ωB97X-D3(BJ) predicts that ScBr2Cl + HCl → ScBrCl2 + HBr (gas-phase protonolysis) has a distance between the Sc and Br atoms of the reacting bond in the first reactant of 2.41 Å, a BO_Mayer(Sc–Br) of the reacting bond in reactant 1 of 1.10, a Hirshfeld charge q_Sc in reactant 1 of 0.63 e, a length of the reacting H–Cl bond in the second reactant of 1.28 Å and a H-Cl Mayer BO (reacting bond, reactant 2) of 0.99.
ωB97X-D3(BJ) gives the reactant-side complex (gas-phase protolysis, Sc(CH3O)2Br + CH3OH → Sc(CH3O)3 + HBr) (spin multiplicity 1) a length of the Sc–Br bond that is cleaved in the reaction of 2.53 Å, a Mayer bond order for the scandium–bromine bond that undergoes cleavage in the reaction of 0.81, a length of the H–O bond that is cleaved in the reaction of 0.97 Å, a Mayer bond order for the hydrogen–oxygen bond that undergoes cleavage in the reaction of 0.92, a scandium–oxygen distance for the bond that the reaction forms of 2.21 Å and a bond order (Mayer) of the Sc–O bond formed on going from reactants to products of 0.31.